Q: What does DFT (PBEsol) give for a neutral O interstitial in CaMgIn in I4/mmm (30-atom cell, from the pure elements)?
A: The formation enthalpy is -4.5 eV.

Q: What does SevenNet-0 (machine-learned potential) give for the (001) surface of UAsS in P4/nmm (7.9 Å film)?
A: The surface energy σ is 0.5 J/m^2.

Task: estimate the r2SCAN meta-GGA result for Hf replacing Th in Th₂Fe₁₇H₃ in R-3m (1 in 4).
Answer: D(E) averaged from about 0.4 eV below to about 0.4 eV above EF 0.576 states/eV per atom, spin polarization P close to the Fermi level -41.54 %, M_tot per cell 78.25 Bohr magnetons and largest local magnetic moment (spin contribution) 2.704 Bohr magnetons

Task: estimate the HSE06 hybrid DFT result for a neutral missing P atom in Ti₆BP₂ in P-62m (27-atom cell, from the pure elements) (remark: doubtful: it includes the strain energy of another functional's geometry).
Answer: formation enthalpy 5.6 eV

Task: estimate the DFT (PBEsol) result for the (11-20) surface of Ni2Cu2Al3 in R3m (6.7 Å film).
Answer: WF 4.4 eV

Q: What does r2SCAN+D3(BJ) give for Cl replacing S in ZrSSe in P6₃mc (1 in 8)?
A: The length of lattice vector a is 3.722 Å, the unit-cell edge length c is 12.22 Å, the mean dopant–neighbour distance over the 3 closest atoms is 2.693 Å and the volume change per atom is -0.134 %.

Task: estimate the r2SCAN+SOC result for Sn replacing Ga in Sc₄Rh₂PtGa in R-3m (1 in 4).
Answer: D(E) averaged from about 0.4 eV below to about 0.4 eV above EF 0.508 states/eV per atom

Task: estimate the DFT-LDA result for O replacing N (site 6 of 8) in Ta₃Nb₅N₈ in P3m1 (12.5% O).
Answer: D(E) averaged from about 0.4 eV below to about 0.4 eV above EF 0.220 states/eV per atom

Task: estimate the HSE06 hybrid DFT result for a neutral missing Cu atom in HfAuCu₄ in F-43m (24-atom cell, from the pure elements) (remark: doubtful: it includes the strain energy of another functional's geometry).
Answer: formation enthalpy 0.8 eV

Experiment gives ZrS3 (P21/m) a smallest direct gap of 2.57 eV (ZrSe3 type, single crystal, E perpendicular to b, optical absorption).
Task: estimate the MS-PBEl result for ZrS₃ in P2₁/m.
Answer: computed direct band gap 1.452 eV

Task: estimate the vdW-DF3-opt2 result for the (001) surface of V₃SiC in Pnma (11.1 Å film).
Answer: D(E) averaged from about 0.2 eV below to about 0.2 eV above EF 0.823 states/eV per atom

Q: What does MACE-MPA-0 (machine-learned potential) give for the (100) surface of ZrCoSi in P4/nmm (5.6 Å film)?
A: The surface energy σ is 2.4 J/m^2.

Q: What does DFT (PBEsol) give for the (110) surface of Sc₅SnBi₄ in I4/m (19.8 Å film)?
A: The WF is 4.4 eV.

Task: estimate the MACE-MPA-0 (machine-learned potential) result for the (100) surface of Ni2InSn2 in Pmmn (6.6 Å film).
Answer: surface energy σ 0.6 J/m^2

Q: What does DFT (PBEsol) give for SrAg₂Bi₂ in P4/nmm?
A: The E_f is -0.4 eV/atom.

Task: estimate the SOGGA11 result for MoW3S6 in Pm.
Answer: mean atomic volume 16 Å³ per atom

Q: What does DFT (PBEsol) give for the (10-10) surface of MgPdGa in P-62m (8.5 Å film)?
A: The surface energy σ is 1.2 J/m^2.

Q: What does r2SCAN meta-GGA give for the (11-20) surface of ScRu₂CoGa₄ in R-3m (4.2 Å film)?
A: The computed band-gap energy is 0.0 eV.

Task: estimate the DFT-LDA result for the (100) surface of Ru₃RhAl₄ in I4/mmm (4.2 Å film).
Answer: D(E) averaged from about 0.2 eV below to about 0.2 eV above EF 1.259 states/eV per atom

Task: estimate the SevenNet-0 (machine-learned potential) result for a neutral Ru-on-Y antisite (12-fold site) in Y6RuGa2 in P31m (27-atom cell, from the pure elements) (remark: doubtful: it relaxed to a cell whose proportions differ from the given one's by over 8%).
Answer: formation enthalpy 0.6 eV

Q: What does r2SCAN+D3(BJ) give for the (11-20) surface of LiNbO3-type MgTiO₃ in R3c (10.1 Å film)?
A: The ionization potential (IP) is 7.3 eV.

Task: estimate the DFT-LDA result for a 2D sheet of InGaSe₂ in P3m1 (1 layer) (remark: doubtful).
Answer: ionization potential (IP) 6.0 eV

Q: What does r2SCAN meta-GGA give for TaTi₃V₆W₂ in R3m?
A: The mean atomic volume is 15 Å³ per atom.

Q: What does MS-B86bl give for Sr replacing Ca (14-fold site) in Ca₂PdAu₃In₂ in P3m1 (1 in 8) (remark: doubtful: it includes the strain energy of another functional's geometry)?
A: The ΔE_sub is 0.4 eV.